{"compound": "Ti2Ni2Pt", "space_group": "I4/mmm", "method": "r²SCAN", "formation enthalpy [eV per atom]": -0.7}
{"compound": "CoPt2Al2", "space_group": "I4/mmm", "method": "r²SCAN", "formation enthalpy [eV per atom]": -0.7}